Computed values

Al$_{3}$AsP$_{2}$ [#8] / GFN1-xTB (tight binding) / modulus of rigidity (Hill average) 35.31 GPa / Hill Young's modulus E$_{H}$ 90.58 GPa / frequency of the highest optical mode at Γ in the computed cell 401.0 cm⁻¹ / energy per atom referenced to the Imm2 atomic arrangement 2.819 meV atom⁻¹